According to harmonic transition-state theory on r2SCAN+rVV10//rev-vdW-DF2, the reaction acac* + CH3CH2OH* → Hacac* + CH3CH2O* on Mo(110) (Hacac: acetylacetone (enol), acac: acetylacetonate) (remark: the same calculation in rev-vdW-DF2 missed its lab check on barriers) has a log10 of the reverse rate constant in s⁻¹ at 300 °C, per site at unit coverages of 8.0.
According to harmonic transition-state theory on rev-vdW-DF2, Ti(CH₃)Cl₃(ad) + H(ad) → TiCl₃(ad) + CH₄(ad) on TiSi₂(021) (C49 phase, Si termination, a < c < b) (remark: this method missed its lab check on barriers; the surface itself rearranges; DFT didn't follow the whole path) has a log10 of the reverse rate constant in s⁻¹ at 300 °C, per site at unit coverages of -3.1.